Simulation summary

the coherent interface of Ir(111) with Ru(0001), matched at 1:1 surface cells, rotated by 0°, Ru strained by 0.5% and 0.5%
functional: PBEsol
remark: not checked against measurements; an idealized interface
cleavage work within the iridium, leaving the interfacial iridium layer attached: 5.09 J/m^2

coincidence interface of Ir(111) with Si-terminated 3C-SiC(111), domain-matched at 4:3 surface unit cells, 30° twist, SiC carrying strains of 1.9% and 1.9%
functional: RPBE
remark: not checked against measurements; an idealized interface
cleavage work within the iridium, leaving the interfacial iridium layer attached: 3.54 J/m^2

coincidence interface of Ir(111) with Ti-terminated TiN(111), domain-matched at 16:13 surface unit cells, 13.9° twist, TiN carrying strains of 0.8% and 0.8%
functional: r2SCAN
remark: not checked against measurements; an idealized interface; its electronic or magnetic state is unsure
cleavage work within the iridium, leaving the interfacial iridium layer attached: 3.65 J/m^2

the coincidence interface of Ir(111) with Ta-terminated WC-type TaN(0001), matched at 16:13 surface cells, rotated by 13.9°, TaN strained by 2.7% and 2.7%
functional: PBEsol
remark: not checked against measurements; an idealized interface
cleavage work within the iridium, leaving the interfacial iridium layer attached: 4.13 J/m^2